Simulation summary

the gas-phase dissociation YMeCl2⁻ → YMeCl + Cl⁻ was studied in ωB97M-V//ωB97X-D3(BJ) (remark: not checked against measurements), where its ΔE of dissociation at 0 K equals 2.95 eV.

Within ωB97M-V//ωB97X-D3(BJ), anion bond dissociation (IrF⁻ → F + Ir⁻, gas phase) (remark: not checked against measurements; unsure, as CCSD(T) disagrees; includes a large, rough spin-orbit shift) is found to have a ΔE of dissociation at 0 K of 4.39 eV.

Within ωB97M-V//ωB97X-D3(BJ), the gas-phase dissociation BrCN⁻ → CBr⁻ + N (parent molecule: cyanogen bromide) (remark: not checked against measurements) is found to have a ΔE of dissociation at 0 K of 8.02 eV.

Within ωB97M-V//ωB97X-D3(BJ), the gas-phase dissociation Te(OEt)2⁺ → Te(OEt) + OEt⁺ (rearranged) (remark: not checked against measurements) is found to have a ΔE of dissociation at 0 K of 0.80 eV.

the gas-phase dissociation ZnMe(SMe)⁺ → Zn(SMe) + CH3⁺ was studied in ωB97M-V//ωB97X-D3(BJ) (remark: not checked against measurements), where its ΔE of dissociation at 0 K equals 4.32 eV.

the unimolecular decomposition of the free SiHCl₂I cation to Cl + SiHClI⁺ was studied in ωB97M-V//ωB97X-D3(BJ) (remark: not checked against measurements), where its ΔE of dissociation at 0 K equals 2.47 eV.

the gas-phase dissociation nOctSH⁺ → CH3CH2CH2CH2CH2CH2CH2CHSH + H⁺ (parent molecule: 1-octanethiol) was studied in ωB97M-V//ωB97X-D3(BJ) (remark: not checked against measurements), where its ΔE of dissociation at 0 K equals 8.74 eV.

Within ωB97M-V//ωB97X-D3(BJ), the gas-phase dissociation TiF3(NMe2)⁺ → TiF3 + NMe2⁺ (remark: not checked against measurements; a ground state's spin is unsure; the ion is taken intact, though it has a lower isomer) is found to have a ΔE of dissociation at 0 K of 3.05 eV.

Within ωB97M-V//ωB97X-D3(BJ), loss of Br⁻ from gaseous ZnClBr⁻ to give ZnCl (remark: not checked against measurements) is found to have a ΔE of dissociation at 0 K of 1.73 eV.

the gas-phase dissociation Cu(NH2)(acac)⁻ → Cu(NH2)⁻ + acac (acac: acetylacetonato) was studied in ωB97M-V//ωB97X-D3(BJ) (remark: not checked against measurements; the double hybrid and the other functionals disagree), where its ΔE of dissociation at 0 K equals 4.10 eV.

the gas-phase dissociation Et2O⁺ → CH3CHOCH2CH3 + H⁺ (parent molecule: diethyl ether) was studied in ωB97M-V//ωB97X-D3(BJ) (remark: not checked against measurements), where its ΔE of dissociation at 0 K equals 8.09 eV.

the gas-phase dissociation GaMeI2⁺ → GaMeI + I⁺ was studied in ωB97M-V//ωB97X-D3(BJ) (remark: not checked against measurements), where its ΔE of dissociation at 0 K equals 4.33 eV.

Within ωB97M-V//ωB97X-D3(BJ), the unimolecular decomposition of the free PtCl₂(CO) cation to Cl + PtCl(CO)⁺ (remark: not checked against measurements) is found to have a ΔE of dissociation at 0 K of 2.41 eV.

the gas-phase dissociation GeEtCl⁺ → GeEt⁺ + Cl was studied in ωB97M-V//ωB97X-D3(BJ) (remark: not checked against measurements), where its ΔE of dissociation at 0 K equals 2.46 eV.

anion dissociation (MoOCl₂⁻ → MoOCl⁻ + Cl, gas phase) was studied in ωB97M-V//ωB97X-D3(BJ) (remark: not checked against measurements; a ground state's spin is unsure), where its ΔE of dissociation at 0 K equals 5.08 eV.

the gas-phase dissociation TeCl(SMe)⁻ → Te(SMe)⁻ + Cl was studied in ωB97M-V//ωB97X-D3(BJ) (remark: not checked against measurements), where its ΔE of dissociation at 0 K equals 2.49 eV.

Within ωB97M-V//ωB97X-D3(BJ), the gas-phase dissociation SiMeBr⁻ → SiBr⁻ + CH3 (remark: not checked against measurements) is found to have a ΔE of dissociation at 0 K of 2.80 eV.

anion dissociation (CoF(CO)₂⁻ → Co(CO)₂⁻ + F, gas phase) was studied in ωB97M-V//ωB97X-D3(BJ) (remark: not checked against measurements; unsure, as CCSD(T) disagrees; spin-contaminated; a ground state's spin is unsure), where its ΔE of dissociation at 0 K equals 5.41 eV.

the gas-phase dissociation Sn(SMe)4⁺ → Sn(SMe)3⁺ + SMe was studied in ωB97M-V//ωB97X-D3(BJ) (remark: not checked against measurements), where its ΔE of dissociation at 0 K equals 1.15 eV.

Within ωB97M-V//ωB97X-D3(BJ), the gas-phase dissociation Mo(CO)2(NO)⁺ → Mo(CO)(NO)⁺ + CO (remark: not checked against measurements; unsure, as CCSD(T) disagrees; spin-contaminated) is found to have a ΔE of dissociation at 0 K of 1.83 eV.

the gas-phase dissociation OsF5⁺ → OsF4 + F⁺ was studied in ωB97M-V//ωB97X-D3(BJ) (remark: not checked against measurements; a ground state's spin is unsure), where its ΔE of dissociation at 0 K equals 9.24 eV.

Within ωB97M-V//ωB97X-D3(BJ), the gas-phase reaction Mg(SH)⁺ → Mg + SH⁺ (remark: not checked against measurements) is found to have a ΔE of dissociation at 0 K of 5.03 eV.

Within ωB97M-V//ωB97X-D3(BJ), the gas-phase dissociation Pd(hfac)⁻ → Pd⁻ + hfac (hfac: hexafluoroacetylacetonato) (remark: not checked against measurements) is found to have a ΔE of dissociation at 0 K of 4.38 eV.

the gas-phase dissociation Rh(MeCp)(CO)2⁻ → Rh(CO)2 + MeCp⁻ was studied in ωB97M-V//ωB97X-D3(BJ) (remark: not checked against measurements), where its ΔE of dissociation at 0 K equals 2.52 eV.